* ZrPd2Cu in I4/mmm: WC DOS near E_F (about ±0.2 eV) 0.394 states/eV per atom, mean Fermi speed 5.133 10⁵ m/s
* W2Al, (11-20)-cut slab, about 13 Å thick ({110} on the underlying cubic axes), with Ge for the outermost Al: SG4 DOS near E_F (about ±0.2 eV) 0.527 states/eV per atom